First-principles data

Calculations on monoclinic HfO2 of space group P21/c doped with Y (6.25% of cation sites) and Ce (3.12% of cation sites), compensated by vacancies on 1.56% of O sites (fully relaxed Hf29Y2CeO63 supercell, one special quasi-random structure) with HSE06 on r2SCAN+rVV10 geometries (remark: not checked against measurements) yield a ΔE relative to the polar Pca2_1 phase of -48.3 meV per formula unit.
Calculations on CH_ad → Cad + H_ad on the (111) surface of Cu with RPBE//rev-vdW-DF2 yield an Ea from the adsorbed reactant of 1.99 eV.
With HSE06, we obtain for Cl_i in a-In-Zn-O (In:Zn = 2:1) (EF = E_CBM, with respect to ½Cl2, site geometry at charge -1: chloride ion, d(Cl–Zn) = 2.43 Å, d(Cl–In) = 2.55 Å) (remark: a learned potential made the glass; not checked against measurements; one site in one model) a formation energy in charge state -1 of -0.30 eV.
Calculations on monoclinic ZrO2, space group P21/c, with Si substituted on 6.25% of the cation sublattice (coherent with the (001) plane of the polar phase at +1% biaxial strain, in its own most stable orientation, one SQS supercell (Zr30Si2O64)) with r2SCAN (remark: not checked against measurements) yield an average low-frequency dielectric constant at constant strain of 19.0, a static out-of-plane κ at fixed strain, long and twofold axes in the film plane of 21.5, an orientationally averaged ε∞ of 4.73, a lowest principal low-frequency permittivity at constant strain, electronic plus ionic of 16.3, an intermediate principal value of the clamped static dielectric tensor of 19.1 and a highest principal component of the static clamped-strain permittivity of 21.6.
With harmonic transition-state theory on rev-vdW-DF2, we obtain for the dissociation of adsorbed SiBr2CH3 into adsorbed CH3 and SiBr2 on the Si-terminated (112) surface of tetragonal MoSi2 (remark: this method missed its lab check on barriers) a log10(kf/s⁻¹) at 200 °C of -4.5, a log10(kf/s⁻¹) at 300 °C of -1.4, a log10(kf/s⁻¹) at 400 °C of 0.7 and a log10 of the reverse rate coefficient in s⁻¹ per surface site at 300 °C, for unit coverages of the reacting species of -3.2.
Calculations on the surface dissociation step CH3NC(CH3)NCH2* + * → CH3NC(CH3)NCH* + H* on Al/Rh-terminated RhAl(110) with RPBE//rev-vdW-DF2 (remark: not checked against measurements) yield a ΔrE for separately adsorbed species of 0.15 eV.
Calculations on the reaction Ti(CH3CH(CH2)CH3)CpCl2* + H* → TiCpCl2* + CH3CH(CH3)CH3* on Al-terminated Al3Ti(110) with RPBE//rev-vdW-DF2 yield a ΔE‡ from the separately adsorbed reactants of 0.41 eV.
Calculations on the gas-phase abstraction Nb((CH3)3CN)(N(CH3)2)3 + H → Nb((CH3)3CN)(CH3NCH2)(N(CH3)2)2 + H2 with transition-state theory with Eckart tunneling on PW6B95-D3(BJ)//ωB97X-D3(BJ) (remark: not checked against measurements) yield a log10 k_HPL at 100 °C (k in cm³/molecule/s) of -11.0, a log10 k_HPL at 200 °C (k in cm³/molecule/s) of -10.8, a log10 k_HPL at 300 °C (k in cm³/molecule/s) of -10.7 and a log10 k_HPL at 400 °C (k in cm³/molecule/s) of -10.6.
Calculations on Ca/Ta co-doped tetragonal ZrO2 (P42/nmc) with 3.12% Ca and 6.25% Ta on the cation sites (fully relaxed Zr29Ta2CaO64 supercell, one special quasi-random structure) with r2SCAN+rVV10 (remark: this method missed its lab check) yield a ΔE relative to the polar Pca2_1 phase of 23.9 meV per formula unit.
With HSE06 (relaxed in HSE06), we obtain for an O vacancy capturing one H in amorphous In-Zn-O (In:Zn = 1:3) (mean value over the sites) (remark: a learned potential made the glass; not checked against measurements; the RPA puts such levels lower in energy; some of its traps are shallow in r2SCAN, and may ionise in a larger cell) a (+1/−1) thermodynamic transition level below the conduction band edge of -1.00 eV and a trap depth below EC of the (+1/-1) level, after any downhill migration hop in each charge state of -1.06 eV.
Calculations on a P4mm BaTiO3(001) slab between two SrO-terminated SrRuO3(001) electrodes held at the same potential (21 cation layers, TiO2-terminated, cubic perovskite SrRuO3 strained to match the film, abrupt interfaces, single domain) with PBEsol on r2SCAN+rVV10 geometries (remark: not checked against measurements; a band edge may be pinned at the Fermi level) yield an out-of-plane electric field E_film (negative if opposed to the polarization P) of -1.9 MV/cm.
With r2SCAN+rVV10, we obtain for Y:Hf0.5Zr0.5O2, tetragonal P42/nmc, 6.25% cation-site substitution with 1.56% compensating and 3.12% additional uncompensated O-site vacancies (fully relaxed Hf15Zr15Y2O61 supercell, one special quasi-random structure) a cell volume normalized per cation site of 33.30 Å³.
Calculations on Sc (single atom) / free-standing pristine 1L 1H-MoTe2 with r2SCAN+rVV10 (remark: this method missed its lab check) yield an E_sheet + E_free atom − E_sheet+atom at the most stable site of 3.66 eV, a transition-state energy for penetration relative to the free atom of -1.15 eV, a most favorable site energy measured from bulk scandium of 0.53 eV and an energy of the penetration transition state referenced to bulk Sc of 3.04 eV.
With ωB97M-V//ωB97X-D3(BJ), we obtain for gaseous TaCpCl4 (name: tetrachloro(cyclopentadienyl)tantalum) a Cl 3p character of the vertically ionized orbital of 89 %, a C 2p character of the vertically ionized orbital of 10 % and an RMS radius of the orbital vacated by vertical ionization of 2.5 angstrom.
With r2SCAN, we obtain for scandium-doped wurtzite GaN (25% of cation sites) (fully relaxed Ga36Sc12N48 supercell, one special quasi-random structure) (remark: not checked against measurements) a piezoelectrically stiffened longitudinal sound velocity along the c axis of 7.35 km s⁻¹.
Calculations on the Al_Ge defect in rutile germanium oxide (space group No. 136) (-1 charge state, 1 × 10²⁰ defects per cm³, excluding scattering by free carriers, isotropic average) with r2SCAN + T-matrix and Boltzmann transport (remark: this method missed its lab check on dopants that give free carriers) yield a κL (300 K, defect mass perturbation only) of 50.3 W/mK.
With PBE0-D3(BJ)/SMD//B3LYP-D4 with no outer waters, we obtain for the aqueous conversion of [Mn(NH3)2(OH)(H2O)2]⁺ (trigonal bipyramidal, sextet) to [Mn(NH3)2(OH)(H2O)]⁺ (tetrahedral, sextet) (equation balanced using liquid H2O) (remark: not checked against measurements) a standard free energy change ΔG° at 25 °C of -7.0 kJ mol⁻¹.
Calculations on gaseous Mo(tBu)F5 (name: (tert-butyl)pentafluoromolybdenum) with ωB97X-D3(BJ) yield a Mo–C distance (center to ligand) of 2.182 angstrom, a min. Mo-F distance (centre to ligand) of 1.836 angstrom, a maximum centre-to-ligand Mo–F distance of 1.859 angstrom, a narrowest C–Mo–F angle of 78 degrees, a max. bond angle C-Mo-F of 139 degrees and a smallest ∠(F–Mo–F) of 79 degrees.
With RPBE//rev-vdW-DF2, we obtain for the elementary step TaI3* → TaI2* + I* on the N-terminated (10-11) surface of ε-phase TaN an Ea from the adsorbed reactant of 0.04 eV.
Calculations on an ordered alloy with Al on 1 of 8 Ga sites in GaN (space group P63mc) (wurtzite structure, neutral Ga7AlN8 cell of symmetry P3m1, in shear on (10-10) along [-12-10], other stresses relaxed) with RPBE yield a τ_true at shear strain γ = 21% of 17.2 GPa, a τ_true at shear strain γ = 24.5% of 18.3 GPa, a τ_true at shear strain γ = 28% of 18.7 GPa and a τ_true at shear strain γ = 29.8% of 18.7 GPa.
With HSE06 on r2SCAN geometries, we obtain for an In atom (bonded to 6 O; 3.67 Å from the defect) at interstitial H (charge -1; as H on metal; nearest metals In at 1.9 Å, Zn at 2.1 Å, Ga at 2.1 Å, Zn at 2.3 Å and In at 3.1 Å) in amorphous InGaZnO4 (remark: such values missed their lab check, which had only other elements; a learned potential made the glass; usually not the lowest form at this charge) a C_Q(¹¹⁵In) of -250 MHz.
With r2SCAN+rVV10, we obtain for NF3 adsorbed on TiN(111), with a full layer of NH in the places of the next N (coverage 1.08 per nm², intact) (remark: an idealized termination; at best metastable, as a reacted form is lower in r2SCAN+rVV10) a shortest nonbonded distance from F of the adsorbed species to H of the substrate surface of 2.58 angstrom and a maximum adsorption-induced F–N bond length change of 0.002 angstrom.
With transition-state theory on rev-vdW-DF2//r2SCAN+rVV10, we obtain for the reaction [C4H12NSi]* + Mo(C6H6)2 → [C4H12NSi]Mo(C6H6)* + C6H6 at a full inhibitor layer of bis(dimethylamino)dimethylsilane (bound by SiMe2(NMe2)2 + H* → SiC4H12N* + C2H7N; 2.1 per nm²) on a-SiO2 (4.1 OH/nm²) (cell footprint 1.45 nm², gas pressure set to 10 Pa) (remark: not checked against measurements; from a constrained structure, not a true saddle; one patch of a glass that a learned potential made; the slab has a lower form; with estimated vibrations) an Arrhenius Ea of the reaction from the adsorbed state at 250 °C of 1.82 eV and a base-10 logarithm of the unimolecular rate constant from the adsorbed state in s⁻¹ at 250 °C of -5.5.
Calculations on the reactant complex of the gas-phase ligand exchange MoO2Br2 + Al(C2H5)3 → MoO2(C2H5)Br + Al(C2H5)2Br (singlet) with ωB97X-D3(BJ) yield an Al-Br internuclear distance for the bond formed in going from reactants to products of 5.07 angstrom and an Al-Br Mayer bond order (bond formed by the reaction) of 0.00.